First-principles data

Q: What does CHGNet 0.3.0 (machine-learned potential) give for a nanosheet of MoWTeS₃?
A: The enthalpy of mixing from the two-dimensional end members WMoS₄ and WMoTe₄ of the same structure type is 28.43 meV/atom.

Q: What does CHGNet 0.3.0 (machine-learned potential) give for a nanosheet of MoWTe₃S?
A: The enthalpy of mixing from the two-dimensional end members WMoS₄ and WMoTe₄ of the same structure type is 35.33 meV/atom.